DFT results

With r2SCAN, we obtain for a neutral Ge-on-Si antisite (Ge_Si) (site 2 of 2) in GeSi5N8 (space group I-4, #82) (28-atom host supercell, chemical potentials taken from the elemental phases) (remark: doubtful: it includes the strain energy of another functional's geometry) an E_form of 2.27 eV.
Calculations on a neutral Ge vacancy defect (Vac_Ge) (site 2 of 2) in ZrHfGe2O8 (space group I-4, #82) (24-atom host supercell, chemical potentials taken from the elemental phases) with LDA (remark: doubtful: it includes the strain energy of another functional's geometry) yield an E_form of 11.78 eV.
With LAK, we obtain for a neutral O interstitial in SnSi3C2Ge2 (space group R3m) (32-atom cell, from the pure elements) (remark: doubtful: it includes the strain energy of another functional's geometry) an E_form of -2.86 eV.
Calculations on a neutral Li vacancy defect (Vac_Li) (next to 1 Br and 5 Cl) in Li4Cl3Br (space group C2/m, #12) (+3% equibiaxial strain in (001) ∥ cubic {311}, supercell size: 32 atoms, pure elemental reservoirs) with PET-OMat-S (machine-learned potential) yield an E_form of 3.36 eV.
With LDA, we obtain for the neutral Li interstitial (Li_i) in Sn2GeSiO8 (space group C2, #5) (24-atom host supercell, chemical potentials taken from the elemental phases) (remark: doubtful: it includes the strain energy of another functional's geometry) an E_form of -0.59 eV.
Calculations on a neutral In-on-Al antisite (In_Al) (site 1 of 2) in Al2InScN4 (space group P2/m, #10) (32-atom host supercell, chemical potentials taken from the elemental phases) with PBEsol yield an E_form of 3.57 eV.
Calculations on a neutral Zn vacancy (site 1 of 2) in MgCdZn2S4 (space group P3m1) (32-atom cell, from the pure elements) with PET-OMat-S+D3(BJ) (machine-learned potential) yield an E_form of 4.03 eV.
Calculations on a neutral Zn vacancy defect (Vac_Zn) (7-fold site) in Zn4ScNaAs4 (space group P-1, #2) (30-atom host supercell, chemical potentials taken from the elemental phases) with PET-MAD-S 1.6+D3(BJ) (machine-learned potential) yield an E_form of 1.79 eV.
With r2SCAN, we obtain for a neutral Zr interstitial (Zr_i) in tetragonal zirconium dioxide (in the oxygen-rich limit, using a cell of 24 atoms) an E_form of 14.73 eV.
Calculations on a neutral O vacancy in rutile SnO2 (space group P42/mnm) (24-atom cell, Sn-rich) with LDA yield an E_form of 1.71 eV.
Calculations on a neutral Ti vacancy defect (Vac_Ti) in rutile titanium dioxide (in the oxygen-rich limit, using a cell of 24 atoms) with SevenNet-l3i5+D3(BJ) (machine-learned potential) (remark: doubtful) yield an E_form of 5.55 eV.
With PBEsol, we obtain for a neutral Se-on-Pb antisite (Se_Pb) in CdPbSSe (space group R3m, #160) (28-atom host supercell, chemical potentials taken from the elemental phases) (remark: doubtful: it includes the strain energy of another functional's geometry) an E_form of 1.65 eV.
Calculations on a neutral H interstitial in Ba2SbVO6 (space group P4/mmm) (30-atom cell, from the pure elements) with PBE yield an E_form of 0.54 eV.
With SCAN, we obtain for a neutral Se vacancy defect (Vac_Se) in germanium selenide (space group Pnma, #62) (biaxially strained by +2% in the (100) plane, supercell of 32 atoms, selenium-rich) (remark: doubtful: it includes the strain energy of another functional's geometry) an E_form of 2.49 eV.
With r²SCAN+D3(BJ), we obtain for a neutral Mo vacancy defect (Vac_Mo) (site 4 of 4) in Mo4S6TeSe (space group Cm, #8) (24-atom host supercell, chemical potentials taken from the elemental phases) an E_form of 5.07 eV.
Calculations on a neutral Cu vacancy defect (Vac_Cu) (site 2 of 2) in enargite-type copper thiophosphate (32-atom host supercell, chemical potentials taken from the elemental phases) with r²SCAN+rVV10 yield an E_form of 0.54 eV.
With rev-vdW-DF2, we obtain for a neutral Se vacancy in Mo2SeTe3 (space group P3m1) (24-atom cell, from the pure elements) an E_form of 3.43 eV.
Calculations on the neutral H interstitial (H_i) in Hf5CN4 (space group I4/m, #87) (30-atom host supercell, chemical potentials taken from the elemental phases) with PBE yield an E_form of 1.53 eV.
With MACE-MPA-0 (machine-learned potential), we obtain for a neutral O vacancy in wurtzite ZnO (space group P63mc) (36-atom cell, O-rich) an E_form of 4.29 eV.
With MACE-MPA-0 (machine-learned potential), we obtain for a neutral P-on-Al antisite (site 2 of 2) in Ga2AlP3 (space group P3m1) (36-atom cell, from the pure elements) an E_form of 2.52 eV.
With PBE, we obtain for a neutral Ti interstitial (Ti_i) in Sn3TiS8 (space group R-3m, #166) (24-atom host supercell, chemical potentials taken from the elemental phases) an E_form of -2.41 eV.
With PBE, we obtain for a neutral Sb vacancy (5-fold site) in CuZr2Sb3 (space group P-4m2) (24-atom cell, from the pure elements) (remark: doubtful: it includes the strain energy of another functional's geometry) an E_form of 2.50 eV.
Calculations on a neutral Te-on-Pb antisite (Te_Pb) (next to 2 Se and 4 Te) in Pb3Sn2Se4Te (space group I4mm, #107) (30-atom host supercell, chemical potentials taken from the elemental phases) with rev-vdW-DF2 (remark: doubtful: it includes the strain energy of another functional's geometry) yield an E_form of 1.57 eV.
Calculations on a neutral C interstitial (C_i) in Ti2CN (space group R-3m, #166) (28-atom host supercell, chemical potentials taken from the elemental phases) with PBE yield an E_form of 5.48 eV.